{"formula": "alpha-cristobalite SiO₂ (101) surface carrying 4.9 × 10¹⁴ single silanols/cm²", "case": "band of the bend of CH bonded to two C and Ru (mixed with the C-C stretch of CH bonded to two C and Ru; the 4th highest in wavenumber of 5 such; 2 modes per cell) at the reacting site after the step O-H* + RuCp2 → O-Ru(C5H5)* + CpH, lateral cell size 1.6 nm²", "xc": "r2SCAN+rVV10", "remark": "the product may have lower forms", "relative weight of the specified vibration in the band [%]": 52}
{"formula": "pristine W(110)", "case": "NH3 adsorbed on a full inhibitor layer of butanethiol (bound by BuSH → C4H9* + S* + ½ H2; 2.7 per nm²), A = 1.48 nm², P = 10 Pa", "xc": "transition-state theory on r2SCAN+rVV10", "remark": "this method missed its lab check on layers' densities and losses; includes a rearrangement of the surface", "lg θ_eq for molecular adsorption at 250 °C, with no reactions considered": -10.0}
{"formula": "an isolated pair of neutral Ni and W atoms", "case": "lowest electronic state found, classical scattering by the repulsive part of the potential, Ni striking W at rest, by laboratory energy", "xc": "scalar-relativistic r2SCAN", "remark": "not checked against measurements", "nuclear stopping cross-section S_n(E) at E = 132 eV [eV Å²]": 193, "nuclear stopping cross-section S_n(E) at E = 396 eV [eV Å²]": 384, "nuclear stopping cross-section S_n(E) at E = 1319 eV [eV Å²]": 755, "nuclear stopping cross-section S_n(E) at E = 3958 eV [eV Å²]": 1280}
{"formula": "gaseous InCl(AsH3)", "case": "name: (arsine)chloroindium", "xc": "PBE0-D3(BJ)//ωB97X-D3(BJ)", "remark": "not checked against measurements", "ionisation energy (vertical) [eV]": 8.76, "AIE [eV]": 8.23, "vertical electron affinity [eV]": 0.38, "adiabatic electron affinity (AEA) [eV]": 0.50, "anion VDE [eV]": 0.59}
{"formula": "clean (100) surface of TiN", "case": "reaction [C5H4N]* + Mo(NtBu)2(NMe2)2 → NMe2* + [C5H4N]Mo(NtBu)2(NMe2)* (Mo(NtBu)2(NMe2)2 = bis(tert-butylimido)bis(dimethylamido)molybdenum) at a full inhibitor layer of pyridine (bound by pyridine → C5H4N* + ½ H2; 4.5 per nm²), A = 1.78 nm², P = 10 Pa", "xc": "transition-state theory on r2SCAN+rVV10", "remark": "not checked against measurements; from a constrained structure, not a true saddle; the final products' energy is unknown; with estimated vibrations", "log10 of the net rate per site in s⁻¹ at 150 °C, ignoring competing reactions": -60.6, "log10 of the net rate per site in s⁻¹ at 250 °C, ignoring competing reactions": -50.4, "log10 of the net rate per site in s⁻¹ at 350 °C, ignoring competing reactions": -43.5}
{"formula": "clean Si(100)-p(2×2) with buckled dimers", "case": "C atom (bonded to 3 H and N; one of 2 alike) of intact adsorbed HNMe2, at a coverage of 0.85/nm²", "xc": "HSE06 ΔSCF on r2SCAN+rVV10 geometries", "C 1s XPS binding energy referred to the vacuum level of the surface before adsorption and calibrated to a single measured peak [eV]": 291.51}
{"formula": "Mo₂N", "sg": "I4₁/amd", "case": "free-standing [001] nanowire (d = 0.48 nm), wire stoichiometry Mo₈N₄, 12 atoms in the 1D unit cell, temperature 300 K, axial current flow", "xc": "DFT (r2SCAN)", "remark": "not checked against measurements; magnetic here, unlike the bulk, perhaps spuriously", "G_ball (ΔE_F = -0.2 eV) [G₀]": 2.65, "G_ball (ΔE_F = -0.1 eV) [G₀]": 2.77, "G_ball (ΔE_F = +0.1 eV) [G₀]": 2.21, "G_ball (ΔE_F = +0.2 eV) [G₀]": 3.47}
{"formula": "MeSH adsorbed on Ru(0001), with a quarter layer of O in hcp hollows (2×2)", "case": "intact molecule, surface coverage 0.99 nm^-2", "xc": "rev-vdW-DF2", "remark": "not checked against measurements", "binding energy to the surface (negative if bound) [eV]": -1.50}
{"formula": "reaction Rh(acac)(cod)* → Rh(CH3C(O)CHC(CH2)O)(cod)* + H* on Rh(111) precovered with 1.3 acac per nm²", "case": "1.57 nm² cell, acac: acetylacetonate, cod: 1,5-cyclooctadiene", "xc": "r2SCAN+rVV10//rev-vdW-DF2", "remark": "the same calculation in rev-vdW-DF2 missed its lab check on clean surfaces' barriers; any barrier to entering the layer is left out; the slab's lower magnetic state isn't used", "saddle-point energy with respect to the gaseous reactant [eV]": -2.58}
{"formula": "gaseous Mo(CO)(PF3)⁺", "case": "sextet, cation of: carbonyl(trifluorophosphine)molybdenum", "xc": "ωB97X-D3(BJ)", "remark": "a ground state's spin is unsure", "zero point energy (ZPE) [eV]": 0.480, "lowest harmonic wavenumber ν̃_min [cm⁻¹]": 27, "highest harmonic vibrational frequency [cm⁻¹]": 2305}
{"formula": "borophosphosilicate glass with three B and two P to 14 Si (modelled as Si28B6P4O75)", "case": "one CH4 molecule", "xc": "transition-state theory on r2SCAN+rVV10", "remark": "not checked against measurements; the glass is a bond-switching model; uncertain by an order of magnitude or more; a real film may be far more permeable; in some cells counted from a lower form of the glass, or the gas only turns or shifts at the saddle", "log10 P (P in mol m⁻¹ s⁻¹ Pa⁻¹, dilute gas, 25 °C, median of 5 cells)": -38.5, "log10 P (P in mol m⁻¹ s⁻¹ Pa⁻¹, dilute gas, 200 °C, median of 5 cells)": -29.8, "log10 P (P in mol m⁻¹ s⁻¹ Pa⁻¹, dilute gas, 400 °C, median of 5 cells)": -25.3, "log10 P (P in mol m⁻¹ s⁻¹ Pa⁻¹, dilute gas, 900 °C, median of 5 cells)": -20.7}
{"formula": "F adatom on the Mo(321) surface with an initial B areal density of 23.4 nm⁻²", "case": "simulation cell of 1.11 nm² in the surface plane", "xc": "r2SCAN+rVV10//rev-vdW-DF2", "remark": "the same calculation in rev-vdW-DF2 missed its lab check on clean surfaces; the surface itself rearranges; the layer rearranges into a lower form than its reference", "ΔE_ads (negative for stable adsorption) [eV]": -4.75, "weakening of adsorption relative to the clean surface (positive if weaker) [eV]": 1.05}
{"formula": "ionizing collision of an electron with a free CFClBr molecule producing CClBr + F⁺ + 2e", "xc": "r2SCAN-D4//ωB97X-D3(BJ)", "remark": "not checked against measurements", "thermochemical threshold at 0 K [eV]": 21.93}
{"formula": "insertion reaction SiCl₄ + SiH₂ → SiH₂ClSiCl₃ in the gas phase", "xc": "PBE0-D3(BJ)//ωB97X-D3(BJ)", "enthalpy change of the reaction at 298 K [kJ/mol]": -246.1}
{"formula": "amorphous indium gallium zinc oxide with an atomic ratio of In:Ga:Zn = 5:1:6", "case": "Zn atom (bonded to 4 O; 2.96 Å from the defect) at an O vacancy (charge +2; the missing O was bonded to 2 In and 2 Zn; nearest metals Zn at 2.3 Å, In at 2.4 Å, Zn at 2.5 Å, In at 2.6 Å and Zn at 3.0 Å)", "xc": "LAK on r2SCAN geometries", "remark": "such values missed their lab check; a learned potential made the glass", "⁶⁷Zn NQCC (C_Q) [MHz]": 18.5}
{"formula": "breakdown of Ir(CH₂CHCH₂)₂ already adsorbed on iridium (111) into Ir(CH₂CHCH₂)* and CH₂CHCH₂*", "xc": "RPBE//rev-vdW-DF2", "remark": "this method puts whole depositions too far uphill", "reaction energy relative to isolated adsorbed species, without coadsorbate interactions [eV]": -0.45}
{"formula": "o-Hf₀.₅Zr₀.₅O₂(100) on a-SiO₂", "case": "Si atom (bonded to 3 O at 1.64 to 1.65 Å and 1 Si at 2.41 Å; 1.4 Å from the defect's centre; 0.8 Å into the amorphous SiO2 from the interface) at an O vacancy (charge 0; 2.1 Å into the amorphous SiO2 from the interface) in a stack", "xc": "HSE06 ΔSCF", "remark": "atoms' shifts narrowly missed their lab check; one small model of the interface; the alloy is an ordered stand-in; the frozen core made Si's shifts 12% too large in test molecules", "core-level shift (CLS) of Si 2p from its mean binding energy inside the pristine (defect-free) amorphous SiO₂ [eV]": -1.11}
{"formula": "interstitial O₂ molecule in a-InGaZnO of composition In:Ga:Zn = 2:3:1", "case": "at the edge of a void, where it stays an S = 1 O₂ molecule at net charge 0, neither O attached to a metal atom", "xc": "HISS", "remark": "a learned potential made the glass; not checked against measurements, and a related check on crystals missed; one site in one model; includes a lasting rearrangement of the glass", "E_c − ε(0/-1) [eV]": 1.13, "E_c − ε(-1/-2) [eV]": 1.08}
{"formula": "monoclinic HfO₂", "sg": "P2₁/c", "case": "La incorporated on the Hf sublattice (La_Hf), in the q = -1 charge state", "xc": "DFT (r2SCAN)", "off-center displacement of La [Å]": 0.11}
{"formula": "oxidation of the Si-Si bond in the silicon cluster model Si(OH)₃-SiH₃ by H₂O₂ in aqueous solution", "case": "no additional explicit water molecules, 1 M etchant, stepwise oxidation", "xc": "ωB97M-V/SMD//B3LYP-D4", "remark": "this method missed its lab check", "G(reactant complex) − G(separated reactants) at 25 °C [kJ/mol]": 20.9, "G(TS1) − G(separated reactants) for Si–O bond formation with H transfer at 25 °C [kJ/mol]": 121.7, "Gibbs free energy change for forming the intermediate adduct from the separated reactants at 25 °C [kJ/mol]": 76.9, "Gibbs energy at 25 °C of the second activated complex (formation of Si–O, scission of Si–Si and O–O, transfer of hydrogen) taking the separated reactants as zero [kJ/mol]": 104.0, "Gibbs free energy change from the separated reactants to the product complex at 25 °C [kJ/mol]": -538.1}
{"formula": "hydroxylated α-Al₂O₃(0001) slab carrying 15.3 bridging OH groups per square nanometer of surface", "case": "Al atom (in AlCl; bonded to Cl, and to 3 O of the surface) of the adsorbed product of the step O-H* + O-AlMeCl* → (O)2AlCl* + CH4 (earlier: AlMe2Cl monomer binds at O-H and loses Me as CH4), at a coverage of 0.73/nm²", "xc": "r2SCAN+rVV10", "remark": "the product may have lower forms", "d_Al-Cl [Å]": 2.15, "minimum adsorbate–substrate bond length d(Al–O) [Å]": 1.71, "d_max(Al–O_surf) [Å]": 1.84, "Δz above the uppermost heavy atom of the adsorbate-free surface [Å]": 0.6}
{"formula": "scission of chemisorbed CH₃NH into adsorbed CH₃N and adsorbed H on CsCl-type RuSi(110) with Ru/Si termination", "xc": "RPBE//rev-vdW-DF2", "activation energy from the adsorbed reactant [eV]": 1.13}
{"formula": "a-InGaZnO₄", "case": "In atom (neighbours O at 2.05, 2.11, 2.22, 2.25, 2.27 and 2.61 Å; nearest metal Zn at 3.04 Å; 2.66 Å from the defect) at interstitial H (charge +1; as a hydroxyl; nearest metals Ga at 2.4 Å, In at 2.5 Å, In at 2.7 Å, In at 2.9 Å and In at 3.0 Å)", "xc": "DFT (r2SCAN)", "remark": "not checked against measurements; a learned potential made the glass; without the cell's charged background, about 0.2 eV higher per unit of positive charge; with the core hole its sign may differ", "In 1s XPS binding energy shift (initial-state approximation) referenced to the mean of all In sites in the defect-free film [eV]": 0.29, "ΔE_B(In 1s, initial state) with respect to the same site in the defect-free cell [eV]": 0.38}
{"formula": "gas-phase reaction Sr(dmamp)2 → Sr(dmamp) + dmamp", "case": "dmamp: 1-dimethylamino-2-methyl-2-propoxo", "xc": "r2SCAN-D4//PBE0-D3(BJ)", "remark": "not checked against measurements", "bond dissociation enthalpy (BDE) at 298 K [kJ/mol]": 386.8}
{"formula": "free-standing (111) slab of polar orthorhombic (Pca21) Hf₀.₅Zr₀.₅O₂ with 5 cation layers", "case": "c-axis polarization, Hf and Zr occupying alternate planes, 1×2 lateral cell, adsorbed OH⁻ on the positive face and H⁺ on the negative face, each at a coverage of 1 per 91 Å²", "xc": "one-shot HSE06 on r2SCAN+rVV10 orbitals and geometries", "remark": "not checked against measurements; includes the effect of the field from its faces' net charge", "slab energy in excess of the bulk crystal and free H₂O at 0 K, divided by the total area of both surfaces [J m-2]": 1.087, "energy with respect to the bulk monoclinic (P21/c) phase and isolated H₂O at 0 K [meV per cation]": 374.1, "H₂O uptake energy of the bare film, normalised to the number of charge pairs placed on its faces (negative if favourable) [eV]": -2.357}
{"formula": "hydrogen-terminated (100) surface of Si₀.₅Ge₀.₅ (2×1 reconstruction, one H per dimer atom)", "case": "reaction Si-H* + ZrCl4 → Si-ZrCl3* + HCl (ligand exchange on a hydrogen-ended surface), 1.22 nm² slab cell", "xc": "ωB97M-V//r2SCAN+rVV10 with a CCSD(T) cluster correction", "remark": "not checked against measurements; one random arrangement of the alloy", "E_a (relative to the adsorbed state) [eV]": 1.75, "apparent activation energy (TS relative to the separated reactants) [eV]": 1.13, "ΔE‡_rev (adsorbed products) [eV]": 0.23, "overall kinetic barrier for reaction and desorption (largest cumulative climb between any state and a later one) [eV]": 1.87}
{"formula": "amorphous In-Ga-Zn oxide (In:Ga:Zn = 4:1:1)", "case": "O atom (bonded to 4 In; 3.93 Å from the defect) at interstitial H (charge -1; as H on metal; nearest metals In at 1.9 Å, In at 2.1 Å, In at 2.9 Å, In at 3.0 Å and Zn at 3.4 Å)", "xc": "DFT (r2SCAN)", "remark": "such values missed their lab check; a learned potential made the glass; usually not the lowest form at this charge", "C_Q(¹⁷O) [MHz]": -2.74, "electric field gradient asymmetry parameter": 0.17}
{"formula": "reaction SiH3N(CH3)2* → SiH2N(CH3)2* + H* on Si-terminated ZrSi2(021) (axes c < a < b)", "xc": "r2SCAN+rVV10//rev-vdW-DF2", "remark": "not checked against measurements", "reaction energy relative to isolated adsorbed species, without coadsorbate interactions [eV]": -0.90}
{"formula": "Al₃Ir", "sg": "P6₃/mmc", "case": "Ir lattice sites left vacant at random, c = 6.2/100 per lattice site, or 25% relative to Ir sites only", "xc": "DFT (PBEsol)", "remark": "the perfect host distorts too; many defects may have changed form on relaxing", "RMS atomic displacement from lattice sites [Å]": 0.32, "largest principal strain against the perfect crystal at equal volume (in any cell, uncertain by up to 2 points) [%]": 2.3}
{"formula": "gas-phase DEA reaction CH₃CHFCH₃ + e⁻ → CH₃CFCH₃ + H⁻", "case": "parent molecule: 2-fluoropropane", "xc": "PBE0-D3(BJ)//ωB97X-D3(BJ)", "remark": "not checked against measurements", "thermochemical threshold at 0 K [eV]": 3.34}
{"formula": "gas-phase reaction Rh(allyl)(CO)2 + H2 → RhH(CO)2 + propene", "xc": "CCSD(T)//PBE0-D3(BJ)", "remark": "not checked against measurements", "reaction enthalpy ΔH_r at T = 298 K [kJ/mol]": 112.1}
{"formula": "single Mo adatom at a close-packed step on vicinal Ta(110)", "xc": "transition-state theory on r2SCAN+rVV10 with PBEsol's prefactor", "remark": "this method missed its lab check on barriers; the slab's magnetism may be an artefact", "ledge-diffusion hop rate per path along the step bottom at 25 °C [s⁻¹]": 2000, "ledge-diffusion hop rate per path along the step bottom at 100 °C [s⁻¹]": 130000, "ledge-diffusion hop rate per path along the step bottom at 250 °C [s⁻¹]": 1.5e+07, "ledge-diffusion hop rate per path along the step bottom at 400 °C [s⁻¹]": 2.1e+08}